Simulation summary

Compound & Case & Functional & Remark & q$_{Bader}$(attacked Al) [e] & AIM charge on the departing oxygen atom [e] \\
\hline
amorphous Al2O3 & reaction Al-O + HBr → Al-Br + H-O of one molecule with one Al-O bond, at one 1.72 Å bond picked for a low product, with the attacked Al bonded to 4 O, and the leaving O to 3 Al at angles of 127° and 148° to the bond, before the molecule comes & r2SCAN+rVV10 & a learned potential made the glass & 2.48 & -1.66 \\